Simulation summary

Crystal, Space group, System, Functional, Result
NbMoPd4(110) surface, "Pmmm, #47", film 9.0 angstroms in thickness, DFT (r2SCAN), WF 4.8 eV
Zr4CoAg, "P4/mmm, #123", "neutral V_Ag, cell size N_atoms = 24", r²SCAN+rVV10, DOS within ~0.4 eV of EF 0.696 states/eV per atom; electron spin polarization in an energy window around EF -3.21 %; total spin moment per cell 4.413 μB; maximum local spin moment 1.519 μB